DFT results

compound  system  functional  remark  ¹¹⁵In quadrupolar coupling constant C_Q [MHz]
InGaZnO4 quenched into the amorphous state at 3 K ps⁻¹  In atom (bonded to 5 O; 3.51 Å from the defect) at an O vacancy holding two H (charge +2; as one H on metal and a hydroxyl; the missing O was bonded to 1 In, 1 Ga and 2 Zn; nearest metals Ga at 1.9 Å, Zn at 2.1 Å, Zn at 2.5 Å, In at 2.6 Å and Ga at 3.5 Å)  LAK on r²SCAN geometries  such values missed their lab check, which had only other elements; a learned potential made the glass; includes a lasting rearrangement of the glass  175